DFT results

Compound	System	Theory	Remark	Log10 of the rate constant of crossing the barrier in s⁻¹ (from the adsorbed state, 100 °C)	Log10 of the rate constant of crossing the barrier in s⁻¹ (from the adsorbed state, 200 °C)	Log10 of the rate constant of crossing the barrier in s⁻¹ (from the adsorbed state, 300 °C)	Log10 of the rate constant of crossing the barrier in s⁻¹ (from the adsorbed state, 400 °C)
α-cristobalite SiO2(101) with 4.9 single silanols per nm²	reaction O-InCl2* + Sb(SiMe3)3 → O-InCl(Sb(SiMe3)2)* + SiMe3Cl (ligand swap with a co-reactant; following O-H* + InCl3 → O-InCl2* + HCl; the grafted In is bonded to one O and one OH of the surface), 1.63 nm² cell	transition-state theory on RPBE//r2SCAN+rVV10	not checked against measurements	-7.0	-2.9	-0.2	1.6